Calculated properties

crystal & symmetry & case & theory & remark & formation enthalpy [eV] \\
\hline
MgPt6Bi & P4/mmm & neutral Bi vacancy, 32-atom cell, from the pure elements & HSE & doubtful: it includes the strain energy of another functional's geometry & 2.4 \\